compound  space group  system  theory  remark  result
monoclinic P21/c Hf$_{0.5}$Zr$_{0.5}$O$_2$  -  Hf$_{16}$Zr$_{16}$O$_{64}$ SQS supercell, one configuration, matched to the polar phase's (111) plane at -1% biaxial strain, own lowest-energy orientation  r²SCAN+rVV10  not checked against measurements; the monoclinic phase is strongly distorted  energy relative to the polar Pca21 film 31.8 meV per formula unit
the gas-phase ion-pair formation e⁻ + Zn(O2CH) → Zn⁺ + O2CH⁻ + e⁻  -  -  r²SCAN-D4//ωB97X-D3(BJ)  not checked against measurements  thermochemical threshold energy at 0 K 8.33 eV
dried amorphous SiO$_2$ with 1.4 × 10¹⁴ free OH/cm² and strained, exposed surface Si  -  SiH4 adsorbed, 1.45 nm² surface unit cell  r²SCAN+rVV10  not checked against measurements; one patch of a glass that a learned potential made; the slab has a lower form  molecular adsorption energy (negative if bound) -0.31 eV
amorphous GaZnO_x (Ga/Zn = 1/2)  -  O atom (bonded to 1 Ga and 2 Zn; 2.76 Å from the defect) at interstitial H (charge -1; as H on metal; nearest metals Ga at 1.5 Å, Zn at 2.2 Å, Zn at 2.3 Å, Zn at 2.9 Å and Zn at 3.4 Å)  r2SCAN meta-GGA  not checked against measurements; a learned potential made the glass; usually not the lowest form at this charge; without the cell's charged background, about 0.2 eV higher per unit of positive charge; with the core hole its sign may differ  initial-state O 1s binding-energy shift (relative to its element's mean in the defect-free film) -0.43 eV; initial-state O 1s binding-energy shift (relative to the same atom without the defect) 0.06 eV
Al2Ca  Fd-3m  stoichiometric crystal  r²SCAN + transition-state theory with r²SCAN vibrations  this method missed its lab check on diffusion in compounds; a lower path may exist  Arrhenius activation energy at 300 °C of the net-transport (not tracer) diffusivity of Ca 2.14 eV; log10 of the net-transport (not tracer) diffusivity of Ca in cm²/s at 100 °C -30.9; log10 of the net-transport (not tracer) diffusivity of Ca in cm²/s at 300 °C -20.8; log10 of the net-transport (not tracer) diffusivity of Ca in cm²/s at 400 °C -18.0; prefactor of the net-transport (not tracer) diffusivity of Ca 0.01 cm²/s; activation volume of the net-transport (not tracer) diffusivity of Ca 1.75 atomic volumes
low-density non-crystalline InGaZnO$_4$ (mass density 5.24 g/cm³)  -  In atom (bonded to 5 O; to 4 O without the defect; 3.27 Å from the defect) at an O vacancy (charge 0; the missing O was bonded to 3 In and 1 Zn; nearest metals In at 1.5 Å, In at 2.0 Å, Zn at 2.8 Å, In at 2.8 Å and In at 3.3 Å)  r2SCAN meta-GGA  not checked against measurements; a learned potential made the glass; with the core hole its sign may differ  initial-state In 1s binding-energy shift (relative to its element's mean in the defect-free film) -0.20 eV; initial-state In 1s binding-energy shift (relative to the same atom without the defect) -0.18 eV
adsorbate-free Mo(110)  -  Cl atom (bonded to 3 Mo of the surface) of adsorbed atomic Cl, coverage 0.89 × 10¹⁴ cm⁻²  r²SCAN ΔSCF on r²SCAN+rVV10 geometries  -  core-level Cl 2p3/2 binding energy (from the Fermi level, calibrated to one measured line) 199.36 eV
an isolated pair of neutral Co and Sn atoms  -  lowest electronic state found, relative to the separate atoms  scalar-relativistic PBE0  not checked against measurements  interaction energy (0.7 Å apart) 627.6 eV; interaction energy (0.8 Å apart) 383.6 eV; interaction energy (0.9 Å apart) 243.5 eV; interaction energy (1 Å apart) 155.8 eV; interaction energy (1.1 Å apart) 99.24 eV; interaction energy (1.2 Å apart) 63.33 eV